Simulation summary

Compound, Space group, System, Functional, Result, measured
SrHfO₃, "Imma, #74", -1% axial strain in the [100] direction, PET-MAD-S 1.6 (machine-learned potential), volume 13.6 Å³/atom, -
In₃PAsSb, "Imm2, #44", -, revPBE, volume 31.1 Å³/atom, -
LaLuAl₂O₆, "R32, #155", -, PBE, mean electron effective mass 1.67 m_e, -
NaYbS2, R-3m, -1% uniaxial strain along [0001], r²SCAN, lattice constant a 3.900 Å; lattice constant c 19.57 Å; density 5.029 g/cm³; mean distance to the nearest neighbour 2.737 Å; shortest distance from Na to its first shell of neighbours 2.874 Å; longest distance from Na to its first shell of neighbours 2.874 Å, "unstrained NaYbS2 (α-NaFeO2 type, R-3m): a = 3.902, c = 19.91 Å (X-ray diffraction)"